{"formula": "CsCl-type IrAl", "xc": "CHGNet 0.3.0 (machine-learned potential)", "polycrystalline longitudinal sound velocity [km/s]": 4.776, "transverse elastic wave velocity in the polycrystal [km/s]": 2.106, "θD^el [K]": 295.6}
{"formula": "magnesium zinc selenide (Mg3ZnSe4)", "sg": "P-43m", "xc": "PET-OMat-S (machine-learned potential)", "polycrystalline longitudinal sound velocity [km/s]": 4.463, "transverse elastic wave velocity in the polycrystal [km/s]": 2.268, "θD^el [K]": 255.0}
{"formula": "rock salt lead monoselenide", "observed": "longitudinal speed of sound = 3220 m/s (NaCl type), transverse speed of sound = 1760 m/s (NaCl type), Debye temperature = 138 K (cubic, single crystal)", "xc": "GFN1-xTB (tight binding)", "polycrystalline longitudinal sound velocity [km/s]": 4.196, "transverse elastic wave velocity in the polycrystal [km/s]": 2.296, "θD^el [K]": 257.3}
{"formula": "elemental manganese (Mn)", "sg": "Fm-3m", "observed": "Mn (A12, I-43m): longitudinal speed of sound = 5560 m/s; Mn (I-43m): Debye temperature = 418 K; Mn (complex cubic, I-43m): transverse speed of sound = 3332 m/s (polycrystal)", "xc": "PET-OMat-S (machine-learned potential)", "polycrystalline longitudinal sound velocity [km/s]": 4.367, "transverse elastic wave velocity in the polycrystal [km/s]": 2.720, "θD^el [K]": 399.1}